First-principles data

According to DFT-r2SCAN, Mo2Fe3Si (21-30) (P63/mmc) has a surface energy σ of 2.81 J/m2.
At the r2SCAN+rVV10 level, Zr2Al3 (3 1 1) (Fdd2) shows a surface energy σ of 2.16 J/m2.
According to DFT-r2SCAN, NbAs (1 0 7) (I41md) has a surface energy σ of 2.04 J/m2.
According to DFT-r2SCAN, Au2Ga (1 1 1) (Cmc21) has a surface energy σ of 0.69 J/m2.
At the DFT-r2SCAN level, CaPdHg5 (1 0 2) (P4/mmm) shows a surface energy σ of 0.54 J/m2.
At the r2SCAN+rVV10 level, L12 ScAl3 (1 1 1) shows a surface energy σ of 1.51 J/m2.
At the DFT-r2SCAN level, MgTa2N3 (11-22) (P63/mcm) shows a surface energy σ of 2.47 J/m2.
At the r2SCAN+rVV10 level, RbAu2Bi4 (3 1 1) (P42/mnm) shows a surface energy σ of 0.50 J/m2.
At the DFT-r2SCAN level, LuSiB (10-12) (P-6m2) shows a surface energy σ of 1.80 J/m2.
At the r2SCAN+rVV10 level, the (110) surface of YRu2CP (Cmcm) shows a surface energy σ of 2.31 J/m2.
At the DFT-r2SCAN level, Ti5NbC3 (1 0 -2) (C2/m) shows a surface energy σ of 2.02 J/m2.
According to DFT-r2SCAN, Hf5Hg3 (2 1 1) (I4/mcm) has a surface energy σ of 1.71 J/m2.
According to DFT-r2SCAN, the (31-1) surface of Zr4BN2 (C2/m) has a surface energy σ of 1.66 J/m2.
At the r2SCAN+rVV10 level, C4S6 (0 1 0) (P21/c) shows a surface energy σ of 0.25 J/m2.
According to DFT-r2SCAN, HfCuSi (0 1 3) (Pnma) has a surface energy σ of 2.07 J/m2.
At the r2SCAN+rVV10 level, La3Pd4Al7 (0 0 1) (C2/m) shows a surface energy σ of 1.35 J/m2.
According to DFT-r2SCAN, BaSnF6 (14-50) (R-3) has a surface energy σ of 0.35 J/m2.
According to r2SCAN+rVV10, stannite Cu2ZnSiTe4 (0 0 1) (I-42m) has a surface energy σ of 0.52 J/m2.
According to r2SCAN+rVV10, the (100) surface of MgGeTeO6 (P42nm) has a surface energy σ of 1.51 J/m2.
At the r2SCAN+rVV10 level, the (211) surface of inverse perovskite Ba3PbO (Pm-3m) shows a surface energy σ of 0.68 J/m2.
At the r2SCAN+rVV10 level, ZnBeS2 (01-18) (R3m) shows a surface energy σ of 0.71 J/m2.
According to DFT-r2SCAN, NbCuGa (0 1 1) (Amm2) has a surface energy σ of 2.08 J/m2.
At the DFT-r2SCAN level, PtAg2 (01-12) (P-3m1) shows a surface energy σ of 1.26 J/m2.
According to DFT-r2SCAN, MgGa2SnAs4 (1 0 0) (I-4) has a surface energy σ of 0.77 J/m2.